Computed values

With PBEsol on HSE06 geometries, we obtain for Hf on Al's site next to a vacancy of Al in wurtzite AlN (P63mc) (charge -1, spin 1/2, about C1 symmetry, nucleus: N with 3 Al at 1.87 to 1.89 Å, with the most spin) an isotropic ¹⁴N hyperfine coupling a of 18.4 MHz, an axial ¹⁴N hyperfine coupling b (A∥ = a + 2b) of 28.4 MHz, a quadrupole coupling eQVzz/h of ¹⁴N of 3.95 MHz and a net spin on the atom (in its Voronoi cell) of 0.633 electrons.